Calculated properties

r2SCAN+rVV10 run on PrIrCl (P-3m1, no. 164), (0001) facet finished: surface energy = 0.1 J/m²
r²SCAN run on Ca2Rh3Zn (R-3m, no. 166), (0001) facet finished: surface energy = 1.3 J/m²
r²SCAN run on Y2Ga3Al3(BO3)8 (P1, no. 1), (10-2) facet finished: surface energy = 1.2 J/m²
r²SCAN run on MgPd6Sb (P4/mmm, no. 123), (201) facet finished: surface energy = 1.2 J/m²
r²SCAN run on Sc4Ti3SnO14 (R-3m), (10-11) surface (remark: perhaps lowered by a distortion) finished: surface energy = 1.3 J/m²
r2SCAN+rVV10 run on ZnIn2SnP4 (I-4, no. 82), (001) facet finished: surface energy = 1.0 J/m²
r2SCAN+rVV10 run on Ca2Al2O5 (Ima2), (310) surface (remark: may be polar) finished: surface energy = 1.8 J/m²
r²SCAN run on ZrNbAl6 (P4/mmm, no. 123), (001) facet finished: surface energy = 2.0 J/m²
r²SCAN run on Ho2TeS2 (Immm, no. 71), (011) facet finished: surface energy = 0.4 J/m²
r²SCAN run on half-Heusler NbCoSb (F-43m, no. 216), (111) facet finished: surface energy = 1.2 J/m²
r²SCAN run on ZrRh3Ge2 (P6_3/mmc, no. 194), (10-14) facet finished: surface energy = 1.7 J/m²
r²SCAN run on Ti3IrO (Cmcm), (110) surface finished: surface energy = 2.2 J/m²
r²SCAN run on Sn5Se7 (P21/m), (10-2) surface finished: surface energy = 0.1 J/m²
r²SCAN run on Ti2AlC MAX phase (P63/mmc), (10-10) surface finished: surface energy = 2.1 J/m²
r2SCAN+rVV10 run on Hf4SiC2 (Cmcm), (001) surface finished: surface energy = 2.5 J/m²
r2SCAN+rVV10 run on Ba2LaAg5S6 (C2/m, no. 12), (20-1) facet finished: surface energy = 0.7 J/m²
GGA-PBEsol run on V6Si5 (Ibam, no. 72), (010) facet finished: surface energy = 2.3 J/m²
r2SCAN+rVV10 run on In3AsSe3 (Cm, no. 8), (10-1) facet finished: surface energy = 0.6 J/m²
r²SCAN run on Pd16B3 (C2/c, no. 15), (111) facet finished: surface energy = 1.6 J/m²
r²SCAN run on Sc3Ni2 (R-3, no. 148), (11-26) facet, nonmagnetic calculation finished: surface energy = 1.4 J/m²
r²SCAN run on Sc4S5 (I4/m, no. 87), (001) facet finished: surface energy = 0.5 J/m²
r²SCAN run on BaAg2Hg2O4 (P4/nbm, no. 125), (100) facet finished: surface energy = 0.5 J/m²
r²SCAN run on LiScO2 (R-3m, no. 166), (0001) facet (remark: may be polar) finished: surface energy = 2.9 J/m²
r2SCAN+U+rVV10 run on NiGeO3 (C2/c), (22-1) surface finished: surface energy = 1.3 J/m²